a free-standing (001) film of 8 cation layers cut from tetragonal (P42/nmc) Hf0.5Zr0.5O2 (indexed on a 3.6 × 3.6 × 5.2 Å cell, Hf and Zr in alternate planes, with 2 H2O taken up on each face per 26 Å² cell) was studied in one-shot HSE06 on r²SCAN+rVV10 orbitals and geometries (remark: not checked against measurements; it may have no barrier to the lower form; sensitive to the arrangement of H; only metastable; the k-mesh can miss a band edge), where its EEA from the bulk CB edge on the high-vacuum-level side of the film equals 0.91 eV and its bulk-based EA of the surface with the lower E_vac equals 0.08 eV.